Computed values

- amorphous In-Ga-Zn oxide (In:Ga:Zn = 1:4:1), O atom (bonded to 3 Ga; 3.71 Å from the defect) at interstitial H (charge -1; as a hydroxyl; nearest metals Ga at 2.4 Å, Zn at 2.5 Å, Zn at 2.5 Å, Ga at 2.8 Å and In at 3.0 Å): r2SCAN meta-GGA (remark: not checked against measurements; a learned potential made the glass; it may ionize in a larger cell; metals trap two of the electrons, and in HSE06 such forms are almost never as stable as charge +1; without the cell's charged background, about 0.2 eV higher per unit of positive charge; with the core hole its sign may differ) ΔEB(O 1s, initial state) with respect to the pristine-film O average 0.24 eV, initial-state contribution to the O 1s binding energy shift, referenced to the same atom with no defect present 0.04 eV
- In-Ga-Zn oxide (amorphous, 3:1:2 metal atomic ratio), O atom (bonded to 2 In and 1 Zn; 2.94 Å from the defect) at an O vacancy holding two H (charge 0; as two H on metals; the missing O was bonded to 1 In, 1 Ga and 2 Zn; nearest metals Zn at 1.9 Å, Ga at 1.9 Å, Zn at 2.2 Å, In at 2.8 Å and Ga at 3.4 Å): r2SCAN meta-GGA (remark: not checked against measurements; a learned potential made the glass; with the core hole its sign may differ) ΔEB(O 1s, initial state) with respect to the pristine-film O average -0.81 eV, initial-state contribution to the O 1s binding energy shift, referenced to the same atom with no defect present -0.25 eV
- amorphous InGaZnO4 of low density (5.53 g/cm³), O atom (neighbours Ga at 1.94 Å (which has 3 O), Ga at 1.94 Å (4 O), Zn at 2.17 Å (4 O), In at 2.27 Å (4 O); 2.7 Å from the defect) at an O vacancy holding one H (charge +1; as H on metal; the missing O was bonded to 1 In and 2 Ga; nearest metals Ga at 1.8 Å, Ga at 1.8 Å, In at 2.2 Å, Zn at 3.4 Å and In at 3.4 Å): r2SCAN meta-GGA (remark: not checked against measurements; a learned potential made the glass; without the cell's charged background, about 0.2 eV higher per unit of positive charge; with the core hole its sign may differ) ΔEB(O 1s, initial state) with respect to the pristine-film O average 1.59 eV, initial-state contribution to the O 1s binding energy shift, referenced to the same atom with no defect present 0.44 eV
- In-Ga-Zn oxide (amorphous, 2:2:1 metal atomic ratio), O atom (bonded to 2 In and 1 Zn; 1.74 Å from the defect) at interstitial H (charge +1; as a hydroxyl; nearest metals Ga at 2.3 Å, Zn at 2.5 Å, Zn at 2.9 Å, In at 3.0 Å and In at 3.1 Å): r2SCAN meta-GGA (remark: not checked against measurements; a learned potential made the glass; without the cell's charged background, about 0.2 eV higher per unit of positive charge; with the core hole its sign may differ) ΔEB(O 1s, initial state) with respect to the pristine-film O average -0.20 eV, initial-state contribution to the O 1s binding energy shift, referenced to the same atom with no defect present 0.39 eV
- In-Ga-Zn oxide (amorphous, 1:1:2 metal atomic ratio), O atom (bonded to 4 Zn; 3.22 Å from the defect) at interstitial H (charge +1; as a hydroxyl; nearest metals Zn at 2.2 Å, Zn at 2.5 Å, Zn at 2.5 Å, In at 2.7 Å and Zn at 3.1 Å): r2SCAN meta-GGA (remark: not checked against measurements; a learned potential made the glass; without the cell's charged background, about 0.2 eV higher per unit of positive charge; with the core hole its sign may differ) ΔEB(O 1s, initial state) with respect to the pristine-film O average -0.05 eV, initial-state contribution to the O 1s binding energy shift, referenced to the same atom with no defect present 0.13 eV
- amorphous Ga2O3 (a-Ga2O3), O atom (bonded to 3 Ga; 1.67 Å from the defect) at an O vacancy (charge +2; the missing O was bonded to 3 Ga; nearest metals Ga at 1.7 Å, Ga at 2.0 Å, Ga at 2.0 Å, Ga at 3.0 Å and Ga at 3.5 Å): r2SCAN meta-GGA (remark: not checked against measurements; a learned potential made the glass; includes a lasting rearrangement of the glass; without the cell's charged background, about 0.2 eV higher per unit of positive charge; with the core hole its sign may differ) ΔEB(O 1s, initial state) with respect to the pristine-film O average -0.25 eV, initial-state contribution to the O 1s binding energy shift, referenced to the same atom with no defect present 0.27 eV
- amorphous In-Ga-O with In:Ga = 1:1, O atom (bonded to 3 Ga; 2.82 Å from the defect) at an O vacancy holding two H (charge 0; as two H on metals; the missing O was bonded to 2 In and 1 Ga; nearest metals Ga at 1.9 Å, In at 2.1 Å, In at 2.2 Å, Ga at 3.6 Å and In at 3.7 Å): r2SCAN meta-GGA (remark: not checked against measurements; a learned potential made the glass; with the core hole its sign may differ) ΔEB(O 1s, initial state) with respect to the pristine-film O average 0.17 eV, initial-state contribution to the O 1s binding energy shift, referenced to the same atom with no defect present 0.02 eV
- In-Ga-Zn oxide (amorphous, 2:1:1 metal atomic ratio), O atom (bonded to 1 In and 3 Zn; to 1 In and 4 Zn without the defect; 3.70 Å from the defect) at interstitial H (charge -1; as a hydroxyl; nearest metals In at 2.5 Å, Zn at 2.6 Å, Ga at 2.6 Å, In at 2.6 Å and In at 3.0 Å): r2SCAN meta-GGA (remark: not checked against measurements; a learned potential made the glass; it may ionize in a larger cell; metals trap two of the electrons, and in HSE06 such forms are almost never as stable as charge +1; includes a lasting rearrangement of the glass; without the cell's charged background, about 0.2 eV higher per unit of positive charge; with the core hole its sign may differ) ΔEB(O 1s, initial state) with respect to the pristine-film O average -0.20 eV, initial-state contribution to the O 1s binding energy shift, referenced to the same atom with no defect present -0.09 eV